We ran PBEsol on a sheet of Ga2SeS and found that its electron affinity is 3.81 eV.
When an ultrathin sheet of SnO2 (in-plane uniaxial ε = +2%, ⊥ shortest lattice translation, other dimensions kept constant) is calculated with HSE06, the electron affinity is 5.26 eV.
We ran HSE06 on a sheet of Al2SeS (+3% biaxial strain in its plane) and found that its electron affinity is 3.78 eV.
We ran PBE on a sheet of Zr2S2SeTe (remark: doubtful) and found that its electron affinity is 5.00 eV.
When an ultrathin sheet of Sc2Se2Te is calculated with revPBE (remark: doubtful), the electron affinity is 4.66 eV.
When an ultrathin sheet of MoSe2 is calculated with HSE06, the electron affinity is 3.64 eV.
When an ultrathin sheet of Ga5InTe5Se (ε_biax = +2.25% in plane) is calculated with PBEsol (remark: doubtful), the electron affinity is 4.03 eV.
We ran LDA on an ultrathin sheet of GeBiSbS4 (remark: doubtful) and found that its electron affinity is 6.09 eV.
We ran HSE06 on an ultrathin sheet of MoS3 (ε_biax = +1% in plane) and found that its electron affinity is 5.57 eV.
When an ultrathin sheet of PtSn2SSe5 (ε_biax = +4.5% in plane) is calculated with PBE (remark: doubtful), the electron affinity is 4.75 eV.
When an ultrathin sheet of Sb2Se3 (ε_biax = +2% in plane) is calculated with HSE06, the electron affinity is 4.52 eV.
We ran PBEsol on a sheet of SnZrF6 (+1% biaxial strain in its plane) and found that its electron affinity is 2.06 eV.
We ran PBE on an ultrathin sheet of GeS (at the lattice parameters of GeSe) and found that its electron affinity is 3.53 eV.
When an ultrathin sheet of GeSb2Se2Te2 (uniaxial ε = +1.5% along the shortest lattice translation) is calculated with PBEsol (remark: doubtful), the electron affinity is 5.11 eV.
We ran PBE on an ultrathin sheet of CdI2 and found that its electron affinity is 3.92 eV.
We ran HSE06@PBE on an ultrathin sheet of GaSbBr6 and found that its electron affinity is 4.25 eV.